DFT results

- Mg2ZrO4 (I41/amd), Na substituting for Mg, 1 in 8: HSE06 hybrid DFT (remark: doubtful: it includes the strain energy of another functional's geometry) substitution energy E_sub 5.5 eV
- Ca3In4Ge2 (P31m), Al substituting for In (12-fold site), 1 in 12: vdW-DF3-opt2 (remark: doubtful: it includes the strain energy of another functional's geometry) substitution energy E_sub 0.1 eV